- GeBi$_{2}$Te$_{4}$, free-standing 2D crystal: PBE calculated smallest direct gap 0.593 eV
- CsCl in Pm-3m, -1.5% biaxial strain in the (110) plane: HSE06@PBE calculated smallest direct gap 6.452 eV [measured: unstrained CsCl (Pm-3m): band gap = 8.3 eV]
- 1T-SnSe2 in P-3m1, +4.5% shear strain between [1-100] and [11-20]: PBE+D3 calculated smallest direct gap 0.699 eV [measured: unstrained SnSe2 (CdI2 type (C6), P-3m1): smallest direct gap = 1.62 eV (direct transition, optical absorption)]
- Ga$_{2}$AsP in #8, +1% [001] uniaxial strain: revPBE+D3 calculated smallest direct gap 1.193 eV [measured: GaP0.5As0.5 (alloy, F-43m): smallest direct gap = 2.04 eV (polycrystal, 1e+17 carriers per cm³, 300 K, electroreflectance)]